Simulation summary

Crystal; Symmetry; Case; Theory; Remark; As 3d core-level shift relative to the perfect crystal [eV]
CuAu-I ordered In₀.₅Ga₀.₅As; P4̄m2, No. 115; Te–vacancy complex (Te_As–V_Ga), In and Ga in alternate (001) planes (the real alloy is mostly random), charge -2, atom: As with 1 Ga at 2.43 Å and 2 In at 2.60 Å, 2.2 Å from the defect; HSE06 ΔSCF on r²SCAN geometries; "such values missed their lab check; one k-point can split like atoms by about 0.3 eV"; -1.01